monoclinic AgGaP2S6 (C2, #5) / rVV10 / hole mass (harmonic mean over directions): 0.839 m_e / shear modulus (Hill average): 16.03 GPa / Young's modulus (Hill average): 41.52 GPa / Poisson's ratio (Hill average): 0.295
monoclinic AsSe2 (C2/m, #12) / r²SCAN+D3(BJ) / hole mass (harmonic mean over directions): 0.206 m_e
orthorhombic Cs2LiSb (Cmcm, #63) / DFT-PBEsol (remark: doubtful) / hole mass (harmonic mean over directions): 1.981 m_e
rhombohedral CsBiSTe (R3m, #160) / DFT-r2SCAN (remark: doubtful) / hole mass (harmonic mean over directions): 0.695 m_e
monoclinic MgZn2Cd2HgTe6 (Cm, #8) / DFT-PBEsol / hole mass (harmonic mean over directions): 0.193 m_e / energy of mixing from Mg3Cd2HgTe6 and Zn3Cd2HgTe6 in the Cm structure: 4.438 meV/atom
orthorhombic ordered K1.75Na0.25O (Imm2, #44) / DFT-r2SCAN (remark: doubtful) / hole mass (harmonic mean over directions): 4.816 m_e
rhombohedral Na3WO3F3 (R3, #146) / DFT (LDA) (remark: doubtful) / hole mass (harmonic mean over directions): 8.146 m_e
In4Al4PNAs6 (I-42m) / DFT-r2SCAN / hole mass (harmonic mean over directions): 0.185 m_e / energy of mixing from In2Al2PAs3 and In2Al2NAs3 in the P-4m2 structure: -5.961 meV/atom
monoclinic Li3Al2GaS6 (Cm, #8) / vdW-DF3-opt1 (remark: doubtful) / hole mass (harmonic mean over directions): 0.623 m_e
SrZnO2 (P3121) / r²SCAN+D3(BJ) / hole mass (harmonic mean over directions): 2.520 m_e
Hf2Ni2AlSb (I-42d) / DFT-r2SCAN / hole mass (harmonic mean over directions): 0.874 m_e
LaH2I (R-3m), sheet, 1 layer / rVV10 (remark: doubtful: two programs disagree under rVV10) / hole mass (harmonic mean over directions): 1.727 m_e
Li2PbMnCl6 (R-3) / BEEF-vdW / hole mass (harmonic mean over directions): 1.104 m_e / largest spin moment on one atom: 4.490 μB
orthorhombic ZnAs2 (Pna2_1, #33) / DFT-HSE06 / hole mass (harmonic mean over directions): 0.478 m_e / median energy of the optical transitions: 4.517 eV; vs experimental value: ZnAs2 (monoclinic, P21/c): hole mass = 2.45 m_e
monoclinic ordered RbCl0.8I0.2 (C2/m, #12) / DFT-PBEsol (remark: doubtful) / hole mass (harmonic mean over directions): 1.785 m_e
rhombohedral Sr2CaP2O8 (R-3m, #166) / DFT-PBEsol / hole mass (harmonic mean over directions): 2.118 m_e / shear modulus (Hill average): 49.28 GPa / Young's modulus (Hill average): 126.9 GPa / elastic constant C11: 161.8 GPa / elastic constant C12: 66.23 GPa / elastic constant C13: 57.51 GPa